Calculated properties

[r2SCAN on HSE06 geometries] baddeleyite-type HfO₂, Zr at the Hf position paired with La at the Hf position (Zr_Hf–La_Hf), charge +1, spin 1, about C1 symmetry, nucleus: Hf with 7 O at 2.00 to 2.30 Å, 3.98 Å from the atom with the most spin: net spin on the atom (in its Voronoi cell) = -0.012 electrons